Simulation summary

DFT-PBE predicts that WTiV2O8 (Pm) (+3.6% shear strain between [010] and [001]) has a magnetic moment of 0.3 μB per atom.